Compound  Space group  Case  Theory  Remark  Surface energy [J/m2]
Hf<sub>4</sub>Pt<sub>4</sub>InSb<sub>3</sub> (hafnium platinum indium antimonide)  #215  (221) surface plane  r2SCAN  -  1.17
Ce<sub>2</sub>ThO<sub>6</sub> (cerium thorium oxide)  #71  (013) surface plane  r2SCAN  -  0.89
ordered Cs<sub>0.25</sub>Rb<sub>0.75</sub>CdCl<sub>3</sub>  #6  (10-1) surface plane  r²SCAN+rVV10  -  0.34
Al<sub>3</sub>BN<sub>4</sub>  #121  (103) surface plane  r2SCAN  -  2.42
TiMoN<sub>2</sub> (titanium molybdenum nitride)  #44  (001) surface plane  r2SCAN  -  2.97
intermetallic Ni<sub>5</sub>PtZn<sub>2</sub>  #139  (110) surface plane  r²SCAN+rVV10  -  2.36
Sr<sub>3</sub>SnS<sub>4</sub> (strontium tin sulfide)  #47  (102) surface plane  r²SCAN+rVV10  -  0.49
Cu<sub>2</sub>Te<sub>3</sub> (copper telluride)  #12  (20-1) surface plane  r²SCAN+rVV10  -  0.37
Co2NiGe3  Cmmm  (201) surface  r2SCAN  -  1.45
Al2SiS2  P-3m1  (0001) surface  r²SCAN+D4  -  0.10
intermetallic Ir<sub>2</sub>Ga  #10  (11-3) surface plane  r2SCAN  -  1.78
ZnUO<sub>4</sub> (zinc uranium oxide)  #60  (111) surface plane  r2SCAN  -  0.85
Li<sub>4</sub>CaO (lithium calcium oxide)  #129  (001) surface plane  r2SCAN  -  0.45
intermetallic NiPd<sub>2</sub>Pt<sub>2</sub>  #123  (102) surface plane  r2SCAN  -  1.91
BiTh<sub>2</sub>TaO<sub>8</sub> (bismuth thorium tantalum oxide)  #121  (112) surface plane  r2SCAN  -  0.86
LaZrN<sub>2</sub> (lanthanum zirconium nitride)  #166  (10-14) surface plane  r2SCAN  -  1.05
Mo<sub>3</sub>NiB<sub>3</sub> (molybdenum nickel boride)  #63  (010) surface plane, no spin  r2SCAN  -  3.36
NaSn2I3Br2  Cmcm  (110) surface  r2SCAN  -  0.05
Mg3Ga3N5  P2/m  (001) surface  r2SCAN  -  0.71
HfCoGe  Pnma  (201) surface  r2SCAN  -  2.16
W3Si4  I4/mmm  (001) surface  r2SCAN  -  2.61
AgCuI<sub>2</sub> (silver copper iodide)  #122  (102) surface plane  r2SCAN  -  0.11
PbNb<sub>2</sub>O<sub>6</sub> (lead niobium oxide)  #15  (110) surface plane  r2SCAN  -  0.67
Pm<sub>2</sub>Zr<sub>2</sub>O<sub>7</sub> (promethium zirconium oxide)  #4  (100) surface plane  r2SCAN  -  1.06
GaGe2Si15Te2  P-3m1  (0001) surface  r²SCAN+D4  -  0.12
CdCaSi<sub>2</sub>P<sub>4</sub>  #7  (110) surface plane  r2SCAN  may be polar  0.70
Na<sub>2</sub>Ti<sub>3</sub>O<sub>7</sub> (sodium titanium oxide)  #11  (001) surface plane  r2SCAN  may be polar  1.46
wurtzite MgTe  #186  (20-21) surface plane  r2SCAN  may be polar  0.49
LiNiF<sub>6</sub> (lithium nickel fluoride)  #148  (01-15) surface plane  r²SCAN+U+rVV10  -  0.31
NaLaTi2O6  R3  (11-20) surface  r2SCAN  -  1.19
Ni<sub>2</sub>PtN (nickel platinum nitride)  #63  (021) surface plane, no spin  PBEsol  -  0.70
CdRbBrCl<sub>2</sub>  #127  (100) surface plane  r²SCAN+rVV10  -  0.30